orthorhombic B$_2$CoFe$_5$ (Pmn2$_1$, orthorhombic) was studied in r²SCAN, where its maximum local magnetic moment equals 2.62 μ_B, its net magnetization equals 1.98 T, its abs((N_↑ − N_↓)/(N_↑ + N_↓)) at E$_F$ equals 37 % and its lowest energy among non-FM spin configurations, referenced to FM equals 100 meV per magnetic atom. Within rev-vdW-DF2, orthorhombic BTa$_4$Te$_4$ (Pbam, orthorhombic) is found to have a calculated band-gap energy of 0.0 eV.